DFT results

clean Cu(110) single-crystal surface, ordered monolayer of the phosphonic acid C6H7O3P (R-PO(OH)2 → RPO3H* + ½ H2, R = phenyl) by rev-vdW-DF2 (remark: not checked against measurements; a thicker slab binds a little more weakly; a small difference, which magnifies errors; at one density or more, a proton has passed between the heads, so the equation gives their average form) → ΔE per added molecule (3.72 → 4.46 molecules/nm², ΔE < 0 favorable) -1.4 eV